Computed values

CdRhHf4 (P4/mmm), same cell size and shape as Hf4RhIn by r2SCAN → resistivity from phonons at 300 K (in the basal plane) 25.91 μΩ cm, resistivity from phonons at 300 K (along c) 81.83 μΩ cm, electron-phonon coupling constant λ 0.420, electrons' mean free path at 300 K 5.212 nm
PbZn3TeSSe2 (Cm) by PBEsol+D3 → volume 24.3 Å³/atom
Sn3CaSrO8 (Cm) by HSE06 → volume 14.4 Å³/atom
VZrN2 (Pmma), same cell size and shape as ZrTiN2 by r²SCAN+D3(BJ) → density of states within about 0.2 eV of the Fermi level 0.337 states/eV per atom, spin polarisation near the Fermi level 18.22 %, largest spin moment on one atom 1.171 μB
Ti2Mo2C3 (C2/m) by optB86b-vdW → density of states within about 0.2 eV of the Fermi level 0.384 states/eV per atom
SnInAg10 (C2/m) by optB88-vdW (remark: doubtful: it includes the strain energy of another functional's geometry) → formation energy 0.03 eV/atom
LaZrCo2Ga2 (P-3m1) by HSE06 → calculated band gap 0.00 eV
HInO2 (R3m) by r2SCAN → density 5.516 g/cm³, mean distance to the nearest neighbour 1.430 Å, lattice constant a 3.325 Å, lattice constant c 13.95 Å, mean distance from the In site to its 6 nearest neighbours 2.192 Å [experiment: HInO2 (Pmn21): density 6.25 g/cm³ (X-ray density)]